triclinic As₂TeSeBr₂ in P1 by rVV10 => energy relative to the Pm ordering with 46% unlike pairs 77.95 meV atom⁻¹